[DFT-HSE06] LiSrBi in P63/mmc: volume per atom = 29.5 Å³ per atom
[DFT-r2SCAN] tetragonal W2Mo2Si7Ge in I4mm, #107: DOS within ~0.4 eV of EF = 0.107 states/eV per atom, highest Γ-point phonon frequency of the simulation cell = 439.4 1/cm, ΔH_mix relative to WMoGe4 (P4/mmm) and WMoSi4 (P4/mmm) = 9.150 meV/atom